Relaxed structures from a DFT study of the reaction CH3* → CH2* + H* on Al-terminated γ-TiAl(110) precovered with 10.2 CH3 per nm²

They can include metastable forms and reference structures, such as a clean host or a free molecule. Learned potentials proposed many of the starting structures, and made any amorphous part.

A slab (Al48C14H42Ti36), relaxed in rev-vdW-DF2 with the first 48 atoms held:
140
Lattice="12.1905 0 0 -4.0635 11.2331 0 0 0 25" pbc="T T F"
Al 0 1.404 6
Al 4.064 1.404 6
Al 8.127 1.404 6
Al 0 4.212 6
Al 4.064 4.212 6
Al 8.127 4.212 6
Al 0 7.021 6
Al 4.064 7.021 6
Al 8.127 7.021 6
Al 0 9.829 6
Al 4.064 9.829 6
Al 8.127 9.829 6
Ti 2.032 0 7.404
Ti 6.095 0 7.404
Ti 10.159 0 7.404
Ti 2.032 2.808 7.404
Ti 6.095 2.808 7.404
Ti 10.159 2.808 7.404
Ti -2.032 5.617 7.404
Ti 2.032 5.617 7.404
Ti 6.095 5.617 7.404
Ti -2.032 8.425 7.404
Ti 2.032 8.425 7.404
Ti 6.095 8.425 7.404
Al 0 1.404 8.808
Al 4.064 1.404 8.808
Al 8.127 1.404 8.808
Al 0 4.212 8.808
Al 4.064 4.212 8.808
Al 8.127 4.212 8.808
Al 0 7.021 8.808
Al 4.064 7.021 8.808
Al 8.127 7.021 8.808
Al 0 9.829 8.808
Al 4.064 9.829 8.808
Al 8.127 9.829 8.808
Ti 2.032 0 10.212
Ti 6.095 0 10.212
Ti 10.159 0 10.212
Ti 2.032 2.808 10.212
Ti 6.095 2.808 10.212
Ti 10.159 2.808 10.212
Ti -2.032 5.617 10.212
Ti 2.032 5.617 10.212
Ti 6.095 5.617 10.212
Ti -2.032 8.425 10.212
Ti 2.032 8.425 10.212
Ti 6.095 8.425 10.212
Al 0.004 1.408 11.559
Al 4.034 1.435 11.623
Al 0.007 4.215 11.585
Al -0.007 7.019 11.585
Al -0.004 9.825 11.559
Al 8.156 9.798 11.623
Al 8.137 1.382 11.709
Al 4.032 4.234 11.679
Al 8.153 4.2 11.686
Al 4.037 7.033 11.686
Al 8.159 6.999 11.679
Al 4.054 9.851 11.709
Ti 2.032 0 12.948
Ti 6.095 5.617 12.945
Ti 10.276 0.007 13
Ti 6.06 2.779 12.995
Ti 10.256 2.813 12.995
Ti 1.957 2.863 13.03
Ti -1.957 8.37 13.03
Ti 1.935 8.42 12.994
Ti 6.13 8.455 12.996
Ti 1.915 11.227 13
Ti -1.897 5.605 13.054
Ti 1.897 5.628 13.053
Al 0.118 1.386 14.245
Al -0.118 9.848 14.245
Al 3.978 1.391 14.536
Al 8.011 4.192 14.488
Al 4.18 7.042 14.489
Al 8.213 9.842 14.537
Al -0.103 4.173 14.747
Al 0.104 7.06 14.747
H 9.537 0.584 14.846
H 2.78 3.354 14.755
C 2.061 4.262 14.828
H 2.727 5.194 14.792
H 9.464 6.04 14.792
C -2.06 6.971 14.828
H -2.779 7.879 14.756
H 2.655 10.649 14.846
C 10.299 1.43 14.879
H 9.697 2.402 14.88
H 2.494 8.831 14.88
C 1.893 9.804 14.878
Al 5.257 4.307 15.076
Al 6.934 6.927 15.076
Al 6.698 1.772 15.222
Al 5.494 9.461 15.223
H 10.62 1.398 15.938
H 1.865 4.227 15.912
H -1.864 7.006 15.912
H 1.571 9.835 15.938
C 3.579 1.135 16.512
C 8.435 4.111 16.482
C 3.756 7.122 16.482
C -3.578 10.099 16.512
H 3.097 0.155 16.657
C -0.26 3.766 16.728
C 0.261 7.467 16.728
H -3.113 11.087 16.661
H 2.851 1.896 16.842
H 8.919 3.165 16.759
H 9.131 4.919 16.751
H 3.057 6.316 16.75
H 3.275 8.069 16.76
H -2.838 9.349 16.837
H 0.32 2.853 16.964
C 4.787 4.178 17.012
C 7.404 7.055 17.012
H -0.322 8.378 16.965
C 7.058 1.262 17.097
H -1.285 3.605 17.082
H 7.546 4.215 17.119
H 4.644 7.014 17.119
H 1.286 7.631 17.081
C 5.134 9.971 17.098
H 4.438 1.182 17.193
H 3.704 4.25 17.185
H 8.489 6.993 17.184
H 7.755 10.035 17.195
H 8.129 1.146 17.301
H 0.17 4.574 17.342
H -0.167 6.657 17.342
H 4.063 10.091 17.302
H 6.557 0.326 17.384
H 5.638 10.905 17.386
H 5.115 3.229 17.452
H 7.069 8 17.454
H 5.257 4.994 17.578
H 6.943 6.234 17.576
H 6.693 2.055 17.766
H 5.496 9.177 17.766
